Relaxed structures from a DFT study of interstitial O near the interface of Al2O3 on cation-terminated In0.5Ga0.5As(001)

They can include metastable forms and reference structures, such as a clean host or a free molecule. Learned potentials proposed many of the starting structures, and made any amorphous part.

A periodic cell (Al116As96Ga56H4In56O197, charge -2), relaxed in HSE06:
525
Lattice="11.849 11.7451 0 -11.849 11.7451 0 0.4268 0.5867 31.418" pbc="T T T"
In -5.312 5.639 0.038
O -4.003 10.663 0.009
In -11.349 11.842 0.042
Ga -2.771 14.887 0.049
Ga -2.762 3.122 0.06
O 7.846 10.56 0.107
In 0.562 11.914 0.129
In -5.355 17.403 0.067
Ga 2.646 3.292 0.235
Ga 2.667 15.146 0.198
In -0.425 18.313 0.167
In -0.472 6.668 0.252
In 6.148 11.803 0.467
In -5.702 11.75 0.565
Ga -2.924 9.387 0.71
Ga -8.927 9.168 0.838
Ga 8.966 9.25 0.804
Ga 2.947 9.188 0.901
As 4.382 4.739 1.54
As 4.406 16.518 1.537
As -1.59 4.729 1.634
As -1.589 16.47 1.636
As -4.285 7.507 1.718
As -4.192 13.563 1.665
As 7.659 13.553 1.664
As 1.54 7.48 1.821
As -1.307 10.811 1.843
As 10.547 10.76 1.845
As -10.162 13.39 1.837
As 1.744 13.496 1.837
As -4.307 19.214 1.777
As 1.53 19.203 1.784
As -7.436 10.59 2.083
As 4.462 10.651 2.056
In 0.058 3.231 3.087
In -5.905 15.017 3.078
In 0.05 14.996 3.112
In 5.94 15.026 3.077
Ga -2.948 6.104 3.225
Ga 3.104 6.093 3.192
Ga -2.81 12.135 3.218
Ga 9.042 12.102 3.216
Ga 3.1 17.849 3.191
In -5.833 8.932 3.298
In 6.03 8.972 3.308
In 0.072 9.146 3.276
Ga -2.932 17.826 3.253
In 0.089 20.85 3.278
Ga -8.843 12.08 3.426
Ga 3.035 12.133 3.413
As 1.692 4.633 4.628
As -4.198 10.541 4.618
As 7.662 10.546 4.645
As 1.696 16.389 4.643
As -1.518 1.848 4.699
As -4.306 4.645 4.684
As -1.531 7.598 4.668
As 4.348 7.606 4.735
As -7.373 13.552 4.721
As -1.513 13.6 4.716
As 4.492 13.573 4.742
As -4.308 16.378 4.696
As -1.527 19.333 4.686
As -10.18 10.528 4.801
As 1.689 10.562 4.773
As 4.347 19.331 4.755
In 0.111 6.141 6.098
Ga -2.874 9.09 6.136
In -5.794 11.995 6.119
In 6.061 12.003 6.138
In 0.115 17.883 6.123
In 0.046 0.316 6.156
Ga -2.905 3.237 6.179
Ga 3.052 3.226 6.161
In -5.855 6.13 6.176
In 5.994 6.144 6.161
Ga -8.809 9.085 6.242
Ga 3.038 9.099 6.224
Ga 8.982 9.081 6.155
In 0.061 12.069 6.157
Ga -2.906 14.981 6.195
Ga 3.053 14.982 6.18
As 1.682 1.753 7.624
As -1.499 4.703 7.609
As 4.405 4.687 7.64
As -4.25 7.631 7.616
As 1.664 7.604 7.637
As 7.595 7.627 7.623
As -7.406 10.571 7.637
As -1.518 10.562 7.616
As 4.441 10.57 7.637
As 10.329 10.562 7.629
As -4.244 13.469 7.643
As 1.686 13.501 7.639
As -1.502 16.445 7.626
As 7.614 13.48 7.65
As 4.408 16.429 7.667
As 1.666 19.343 7.662
In 0.082 3.221 9.091
Ga 3.045 6.148 9.1
Ga -2.861 6.17 9.076
In -5.837 9.089 9.11
In 0.063 9.085 9.087
In 6.006 9.085 9.114
Ga -8.794 12.034 9.092
Ga -2.872 12.01 9.111
Ga 3.055 12.027 9.101
Ga 8.98 12.015 9.119
In -5.84 14.958 9.095
In 0.077 14.961 9.105
In 6.015 14.952 9.114
Ga -2.869 17.91 9.087
Ga 3.045 17.891 9.124
In 0.063 20.833 9.099
As -10.182 10.564 10.545
As 1.663 10.551 10.548
As -4.222 4.706 10.55
As 1.666 4.704 10.564
As -1.497 7.601 10.58
As 4.423 7.586 10.573
As -4.236 10.542 10.584
As 7.613 10.539 10.581
As -7.435 13.504 10.569
As -1.5 13.475 10.582
As 4.419 13.488 10.58
As 10.359 13.486 10.577
As -4.235 16.443 10.553
As 1.658 16.445 10.579
As 4.431 19.343 10.58
As -1.507 19.35 10.583
Ga 3.04 3.245 12.014
Ga -2.844 3.252 12.017
Ga -2.882 9.047 12.041
Ga 3.009 9.045 11.987
Ga 8.961 9.049 12.048
In 6.052 12.043 12.042
In -5.803 12.063 12.031
Ga -2.863 14.981 12.021
Ga 3.032 14.971 12.01
Ga 3.015 20.81 11.983
In 6.044 6.15 12.075
In -5.795 6.156 12.07
In 0.103 6.153 12.089
In 0.087 11.999 12.068
In 11.951 12.02 12.068
In 0.083 17.9 12.092
As -7.451 10.536 13.375
As 4.414 10.494 13.375
As 1.664 1.828 13.493
As 4.425 4.67 13.505
As -1.527 10.495 13.505
As 10.329 10.512 13.487
As -4.225 13.565 13.5
As 1.654 13.55 13.489
As 7.641 13.57 13.479
As 4.425 16.409 13.477
As 1.673 19.399 13.542
As -1.466 4.653 13.558
As -4.19 7.588 13.58
As 1.679 7.637 13.566
As -1.498 16.399 13.551
As -4.203 19.331 13.581
Ga -8.765 12.046 14.795
Ga 3.077 11.999 14.761
In 5.993 9.121 14.931
In -5.848 9.158 14.886
Ga -2.866 12.038 14.905
Ga 9.013 12.066 14.891
Ga 3.056 17.866 14.93
Ga 3.077 6.131 14.987
In -5.862 14.964 15.03
In 5.987 14.955 14.991
In -0.018 20.773 15.043
In 0.111 3.231 15.123
Ga -2.811 6.076 15.08
In -0.036 8.991 15.06
In 0.079 14.965 15.09
Ga -2.849 17.812 15.086
As -10.25 10.728 16.232
As 1.619 10.674 16.221
As -4.41 10.784 16.322
As 7.459 10.807 16.273
As 4.52 13.232 16.309
As 4.513 19.313 16.35
As 4.547 7.535 16.438
As -7.313 13.247 16.363
As 1.799 4.69 16.528
As -1.478 13.344 16.489
As 10.408 13.34 16.508
As 7.65 16.293 16.521
As 1.757 16.453 16.475
As -4.22 16.312 16.579
As -1.449 19.207 16.628
As -1.445 7.443 16.693
Ga 2.919 9.02 17.427
Ga 8.792 9.148 17.428
Ga 2.909 20.79 17.385
Ga -3.097 9.114 17.484
Ga 3.076 14.656 17.614
Ga -8.703 14.673 17.731
In -5.434 6.454 17.784
In 0.424 12.222 17.986
Ga -2.986 14.564 18.019
Ga 8.885 14.566 18
In -5.429 18.159 17.992
In -11.397 12.253 18.085
O 1.523 19.744 18.111
O 1.568 7.96 18.184
O 7.353 8.227 18.234
In 0.524 6.159 18.344
In -5.783 12.149 18.343
In 6.079 12.163 18.267
In 0.454 17.95 18.264
O -4.484 8.176 18.371
O 1.676 2.122 18.627
O 1.636 13.843 18.552
O -4.003 13.237 18.936
O 7.861 13.236 18.905
O 4.358 15.068 18.914
H -2.206 3.724 19.016
O -7.452 15.082 19.045
H -2.191 15.44 19.029
O -8.992 9.987 19.055
O 2.846 9.99 19.099
O -3.07 10.145 19.107
O 8.804 10.165 19.066
O 3.422 17.753 19.467
Al 1.379 20.744 19.544
O 3.502 6 19.595
Al 1.413 8.936 19.626
Al 7.23 9.331 19.622
O 5.752 10.315 19.586
O -7.524 12.446 19.606
O 4.326 12.454 19.58
O -6.101 10.277 19.671
O 0.771 16.332 19.686
O 0.806 4.6 19.796
Al -4.616 9.306 19.752
Al 4.617 16.567 19.764
O 6.106 17.557 19.763
O -0.327 21.046 19.797
Al 4.703 4.817 19.944
O -0.281 9.308 19.853
O -0.161 11.733 19.899
O 11.72 11.728 19.996
Al 1.184 14.672 20.04
O -5.673 17.571 19.975
Al 1.228 2.932 20.13
Al -1.616 10.599 20.115
Al 10.236 10.637 20.124
Al 4.062 10.795 20.131
Al -7.825 10.791 20.178
O -0.163 18.607 20.367
O 0.007 6.924 20.472
Al 4.401 13.987 20.556
Al 8.057 13.19 20.728
Al -7.469 13.926 20.697
O -0.317 2.454 20.814
Al -3.794 13.189 20.757
O -0.332 14.21 20.812
O 6.309 13.925 20.87
O 2.199 19.972 20.893
O 2.346 8.294 20.984
O 7.259 8.253 20.986
O -5.543 13.897 20.959
Al 3.131 18.534 20.95
Al 3.214 6.8 21.066
O -2.214 12.194 21.086
O 9.6 12.199 21.094
O 2.634 14.657 21.053
O 2.649 2.914 21.166
O -4.623 8.188 21.163
Al 0.496 17.222 21.157
Al 0.546 5.49 21.278
Al -5.617 6.694 21.337
Al -0.791 8.301 21.333
O 4.79 15.745 21.343
Al -0.864 20.01 21.256
O -2.212 9.477 21.374
O -2.214 21.254 21.376
O -3.219 14.773 21.51
O 8.612 14.816 21.462
O -7.048 15.697 21.504
Al -0.379 12.538 21.585
Al 6.378 6.791 21.704
O -8.734 10.519 21.709
Al 11.527 12.573 21.732
O 3.233 10.611 21.802
Al -1.5 3.239 21.91
O -4.426 11.869 21.882
O 7.365 11.906 21.9
Al -1.507 14.975 21.94
Al 6.764 15.404 21.87
O 2.141 17.374 21.926
O 4.58 18.654 21.939
O 2.193 5.66 22.035
Al -5.086 15.374 22.016
O 4.621 6.923 22.108
O -0.829 4.865 22.224
O -7.502 12.764 22.211
O 4.34 12.939 22.153
O -0.804 16.598 22.181
Al 8.465 8.532 22.349
O 6.975 17.15 22.311
O -1.911 7.339 22.443
O 1.285 12.647 22.36
Al 3.097 15.81 22.395
O -1.996 19.075 22.443
Al 2.098 20.925 22.414
Al 3.131 4.069 22.517
Al -3.312 8.502 22.463
O 0.384 8.999 22.527
Al 2.203 9.232 22.498
O -10.5 12.593 22.477
O -4.803 17.054 22.476
O 0.285 20.617 22.483
Al -5.804 12.759 22.595
Al 6.019 12.826 22.582
Al -2.82 11.448 22.783
Al 8.987 11.452 22.769
Al 2.91 12.107 22.798
O -0.929 11.391 22.973
O 10.837 11.353 23.028
Al -8.832 11.798 23.112
O -0.837 2.226 23.195
O 7.238 7.597 23.287
O -0.807 14.038 23.265
O 6.574 14.416 23.321
O -5.243 14.327 23.419
Al -1.473 17.711 23.397
Al -1.524 5.984 23.469
O 1.621 3.749 23.627
O -3.246 9.907 23.617
O 8.487 9.878 23.601
O 1.637 15.449 23.565
O 4.157 16.498 23.649
O 2.914 19.856 23.595
O 2.903 8.105 23.693
Al -0.12 21.811 23.736
Al 1.224 2.008 23.822
O 4.18 4.772 23.787
O -4.218 7.636 23.786
Al -0.022 10.181 23.801
Al 1.044 13.771 23.764
Al 3.804 18.319 23.764
Al 3.821 6.563 23.859
O 8.858 12.842 23.945
O 1.623 22.063 23.908
Al -4.501 5.933 23.993
O -2.944 12.807 23.985
O 1.794 10.311 24.078
Al -4.29 17.81 24.145
O -2.853 5.127 24.212
O -7.909 10.638 24.346
O -5.586 12.067 24.283
O 2.822 13.014 24.34
O -2.709 16.841 24.258
O 6.19 12.194 24.363
O -8.977 13.134 24.425
O -0.009 18.117 24.365
O -0.087 6.338 24.452
Al 7.37 13.499 24.57
Al -4.472 13.354 24.656
Al 1.227 16.8 24.664
O 5.292 18.46 24.706
Al 1.197 5.091 24.752
O 5.203 6.808 24.913
Al -1.516 13.381 24.934
Al 10.354 13.391 24.864
Al 2.793 21.079 24.946
Al 7.97 8.997 25.046
Al -3.671 8.943 25.061
Al 2.366 8.97 25.142
O 0.277 1.49 25.222
O -0.817 9.542 25.227
O 0.271 13.182 25.23
Al 5.055 16.465 25.201
O 6.831 16.505 25.208
O 2.64 17.654 25.211
O -0.875 21.073 25.186
O 2.609 5.951 25.303
O -5.473 9.439 25.331
Al -6.447 10.922 25.268
Al -6.722 16.545 25.308
O -4.949 16.582 25.273
O 6.259 9.546 25.398
O -3.354 19.053 25.384
O -2.389 7.546 25.541
Al 0.012 19.539 25.587
Al -3.291 4.122 25.71
Al -0.471 7.746 25.712
Al -3.302 15.818 25.744
O -1.603 3.325 25.781
O -1.616 15.024 25.827
Al -6.36 8.038 25.873
Al 6.059 11.258 25.858
Al 3.707 13.245 25.862
Al -8.063 13.322 25.931
O 4.624 14.813 25.928
Al 5.301 8.172 26.008
O 7.853 14.239 26.033
O -7.167 14.893 26.032
O -4.013 14.175 26.095
O 1.525 20.26 26.066
O -7.942 8.729 26.234
O 1.028 4.304 26.334
O 1.209 8.304 26.256
O 3.663 8.809 26.306
O 9.774 12.196 26.258
O 0.993 16.079 26.266
O -2.043 12.249 26.358
O 4.578 11.849 26.544
O -3.231 9.69 26.646
O 8.596 9.654 26.611
Al 10.298 10.446 26.646
O -7.006 12.003 26.562
Al -1.556 10.5 26.684
Al 0.783 1.035 26.804
Al 0.776 12.783 26.828
O -0.827 18.574 26.84
O 4.533 17.128 26.884
Al -2.636 18.476 26.887
Al 2.61 5.121 27.043
O 4.511 5.424 27.01
O 0.317 11.163 27.048
Al 2.612 16.888 26.971
O 0.273 22.893 26.974
Al -0.425 3.637 27.089
O -0.756 6.566 27.068
Al -2.525 6.679 27.069
O -5.242 7.4 27.094
O -9.417 13.231 27.121
O 2.415 13.267 27.103
Al -0.426 15.377 27.083
O -3.143 5.051 27.247
O 6.439 7.564 27.235
O 6.965 12.041 27.205
O -3.078 16.819 27.239
Al 8.486 13.022 27.35
Al -3.288 13.101 27.514
Al 2.688 19.885 27.496
Al 2.557 8.104 27.663
Al 4.841 15.43 27.689
Al -6.999 15.468 27.795
O 1.826 18.282 27.808
O -0.267 2.038 27.86
O -4.637 12.032 27.857
O -0.202 13.825 27.904
O 1.888 6.454 28.02
Al -4.228 8.916 28.002
Al 7.589 8.87 28.009
Al 5.592 18.06 28.146
O 3.076 3.82 28.234
Al 5.524 6.383 28.244
O -1.006 9.491 28.195
O 3.083 15.599 28.168
O -1.027 21.237 28.182
Al 0.155 18.041 28.253
Al 5.41 12.123 28.362
Al -6.37 12.178 28.38
O 4.894 13.863 28.442
O 4.134 19.241 28.446
O -3.01 19.251 28.371
Al 0.22 6.2 28.453
O -3.014 7.517 28.483
O 4.103 7.613 28.518
O -5.816 9.623 28.46
O 6.031 9.808 28.468
O -6.938 13.898 28.531
O 8.759 14.422 28.495
O 6.247 16.346 28.461
Al 0.405 22.157 28.547
Al 0.403 10.416 28.603
O -3.096 14.556 28.562
O -0.118 16.325 28.605
O -5.596 16.447 28.551
O 1.995 21.282 28.644
O -0.121 4.48 28.693
Al 3.077 13.735 28.736
Al 7.986 15.962 28.702
Al -3.842 16.085 28.733
O 1.966 9.532 28.755
O 9.245 12.078 28.836
Al -8.756 13.693 28.759
O -2.449 12.21 29.003
O -8.157 11.908 29.071
O 3.696 11.936 29.151
Al 10.625 13.102 29.22
Al -1.048 13.118 29.326
Al -6.673 8.512 29.446
Al -1.902 8.567 29.423
O -3.393 9.663 29.415
Al -1.88 20.232 29.389
Al 5.186 8.636 29.457
O 8.428 9.532 29.461
Al -3.931 11.344 29.55
O -0.454 18.944 29.573
O -0.435 7.206 29.674
Al -8.79 10.481 29.728
O 0.107 11.768 29.747
O -0.045 23.488 29.682
O -5.707 7.052 29.788
O 6.144 7.183 29.841
Al 3.019 10.518 29.808
Al 8.053 11.184 29.761
O 6.519 12.091 29.841
O 1.728 2.123 29.93
O 1.751 13.972 29.929
Al 0.641 3.525 30.01
O -5.578 11.975 30.045
Al 0.665 15.387 29.966
O -3.548 4.733 30.431
O -0.961 2.649 30.55
O -3.53 16.587 30.471
O -7.684 9.357 30.583
O 4.206 9.459 30.628
O -0.883 14.497 30.563
H 4.148 15.11 30.648
H -7.7 15.02 30.704
O 1.5 16.5 31.029
O 1.471 4.617 31.09
O -1.425 8.855 31.141
O -1.435 20.508 31.129
O -9.673 10.792 31.225
O 2.195 10.83 31.327
